First-principles data

Calculations on NaSn2(AsO4)3 in R-3c with DFT (r2SCAN) yield a mean atoms-in-molecules (AIM) charge on Na of 0.91 e, a mean atoms-in-molecules (AIM) charge on Sn of 2.75 e, a mean atoms-in-molecules (AIM) charge on As of 2.93 e and a mean atoms-in-molecules (AIM) charge on O of -1.27 e.